Simulation summary

[r²SCAN ΔSCF] 2H-WSe2 (space group P63/mmc), Re on W's site next to a vacancy of Se, 2H polytype, at the measured lattice, charge -1, atom: Se with 1 Re at 2.47 Å and 2 W at 2.49 Å, 2.5 Å from the defect (remark: such values missed their lab check, which had only other elements): ΔBE(Se 3d) vs. defect-free bulk = -0.44 eV, initial-state contribution to the Se 3d core-level shift relative to the perfect crystal = -0.45 eV, screening contribution to the Se 3d binding-energy shift with respect to the pristine crystal = 0.01 eV